PBEsol predicts that the V_Be^{×} defect in AlInBeSe4 in I-4 (56-atom supercell, elemental reference states) has a defect formation energy of 3.0 eV.
r2SCAN predicts that the v_Ir^{×} defect (next to 10 Ir and 2 V) in Ir7V in Fm-3m (supercell size: 32 atoms, chemical potential limit: Ir-rich) has a defect formation energy of 2.5 eV.
r2SCAN+SOC predicts that the Sn_Y^{×} defect in SnPd2Y in P6_3/mmc (32-atom supercell, elemental reference states) (remark: doubtful: it includes the strain energy of another functional's geometry) has a defect formation energy of 2.1 eV.
r2SCAN predicts that a neutral Al-on-Bi antisite in Hf3Zr3AlBi2 in P-62m (27-atom cell, from the pure elements) has a defect formation energy of 0.6 eV.
SCAN predicts that the V_Pt^{×} defect (site 3 of 3) in In2Pt5Rh in Pbam (32-atom supercell, elemental reference states) (remark: doubtful: it includes the strain energy of another functional's geometry) has a defect formation energy of 1.4 eV.
r2SCAN predicts that a neutral As-on-Hg antisite in HgSnAs2 in I-42d (32-atom cell, from the pure elements) has a defect formation energy of 1.5 eV.
PET-OMat-S (machine-learned potential) gives a neutral S vacancy in Sr3SSe2 in Immm (30-atom cell, from the pure elements) a defect formation energy of 4.7 eV.
PET-OMat-S (machine-learned potential) gives the V_In^{×} defect in InHf5 in P4/mmm (supercell size: 24 atoms, chemical potential limit: In-rich) a defect formation energy of 1.8 eV.
PET-OMAD-S (machine-learned potential) predicts that a neutral Ge vacancy (site 2 of 4) in CaGe2 in P-3m1 (36-atom cell, Ge-rich) has a defect formation energy of 2.2 eV.
r2SCAN predicts that a neutral Ga-on-Mg antisite (site 4 of 5) in Mg14GaSn in P4/mmm (32-atom cell, from the pure elements) has a defect formation energy of -0.1 eV.
PBEsol predicts that the Ge_Na^{×} defect (site 1 of 2) in CdNa2GeO4 in I-4 (40-atom supercell, elemental reference states) has a defect formation energy of 3.1 eV.
r2SCAN gives the Zn_Ir^{×} defect in Zn5Ag2Ir in C2/m (32-atom supercell, elemental reference states) (remark: doubtful) a defect formation energy of 1.1 eV.
HSE06 predicts that the V_Mg^{×} defect (next to 4 Ag, 8 Mg and 2 Zn) in ZnAg2Mg5 in Pbam (32-atom supercell, elemental reference states) (remark: doubtful: it includes the strain energy of another functional's geometry) has a defect formation energy of 0.3 eV.
MACE-MPA-0 (machine-learned potential) gives the Zr_Ti^{×} defect (site 5 of 5) in Ti6Zr2Si7Ge in Cm (32-atom supercell, elemental reference states) a defect formation energy of -0.4 eV.
HSE06 predicts that the Pt_Au^{×} defect in Au2Pt in I4/mmm (supercell size: 27 atoms, chemical potential limit: Pt-rich) (remark: doubtful: it includes the strain energy of another functional's geometry) has a defect formation energy of 0.1 eV.
SCAN+rVV10 gives the Al_In^{×} defect (site 1 of 2) in AlIn2N3 in P6_3mc (48-atom supercell, elemental reference states) (remark: doubtful: it includes the strain energy of another functional's geometry) a defect formation energy of -3.1 eV.